Calculated properties

HISS predicts that F_O in low-density a-InGaZnO₄ (4.75 g/cm³) (first shell of the O site before the defect is introduced: Ga at 1.82 Å, In at 2.15 and 2.16 Å) (remark: a learned potential made the glass; not checked against measurements; one site in one model; includes a lasting rearrangement of the glass) has a trap depth Ec − Et (+/-) of 0.10 eV.